Calculated properties

Sr6ZrO8 in Fm-3m; r2SCAN, with faces that a learned potential relaxed and DFT didn't; energy of formation of a 5 nm nanocrystal based on surface slabs optimised with an ML potential instead of DFT: -3.043 eV atom⁻¹
Fe3CrV4O16 in C2; r2SCAN+U, with faces that a learned potential relaxed and DFT didn't; energy of formation of a 5 nm nanocrystal based on surface slabs optimised with an ML potential instead of DFT: -2.057 eV atom⁻¹
NaCu2O2 in Pnma; r2SCAN, with faces that a learned potential relaxed and DFT didn't; energy of formation of a 5 nm nanocrystal based on surface slabs optimised with an ML potential instead of DFT: -0.937 eV atom⁻¹
Na3Sr4Al5 in P63/mmc, face: (0 0 1); r2SCAN+rVV10, with faces that a learned potential relaxed and DFT didn't; energy of formation of a 5 nm nanocrystal based on surface slabs optimised with an ML potential instead of DFT: -0.026 eV atom⁻¹